Calculated properties

r2SCAN+rVV10 gives ZrMnGe (Pnma) a formation enthalpy of -0.7 eV atom⁻¹.